Simulation summary

Crystal & Space group & Case & Theory & Peak τ-scaled power factor σS²/τ at 300 K [×10¹⁰ W/(m K² s)] & Peak τ-scaled power factor σS²/τ at 600 K [×10¹⁰ W/(m K² s)] & Peak τ-scaled power factor σS²/τ at 900 K [×10¹⁰ W/(m K² s)] \\
\hline
NbTaCaO$_{6}$ & P-31c & hole-type charge carriers & HSE06 with spin–orbit coupling & 22 & 32 & 33 \\